DFT results

1. dinickel silicide in Fm-3m, No. 225: PBE (remark: doubtful: the cell's symmetry or starting geometry may have kept it from a lower structure) a-axis length 5.320 Å
2. TlAlH4 in I4/mcm, No. 140, (001) biaxial strain, ε = +3%: CHGNet 0.3.0 (machine-learned potential) elastic strain energy 2.507 meV/atom, average in-plane normal stress (+ tensile, − compressive) 1.056 GPa
3. Ge2Si in I-4m2, No. 119, (110) biaxial strain, ε = +1%: LDA calculated VBM–CBM gap 0.3 eV
4. molybdenum(IV) selenide, 2D sheet: HSE06 calculated lowest direct band-gap energy E_dir 2.104 eV